Computed values

Formula & Case & Functional & Remark & XPS chemical shift ΔEb of the O 1s level relative to its mean in the defect-free film [eV] \\
\hline
low-density non-crystalline InGaZnO4 (mass density 4.75 g/cm³) & O atom (neighbours Ga at 1.83 Å (which has 4 O), Zn at 1.90 Å (3 O), In at 2.10 Å (5 O); 2.88 Å from the defect) at an O vacancy (charge +2; the missing O was bonded to 2 Ga and 1 Zn; nearest metals Ga at 2.5 Å, Ga at 2.9 Å, Zn at 3.0 Å, Ga at 3.6 Å and In at 3.8 Å) & r2SCAN ΔSCF & not checked against measurements; a learned potential made the glass; without the cell's charged background, about 0.2 eV higher per unit of positive charge & 0.71 \\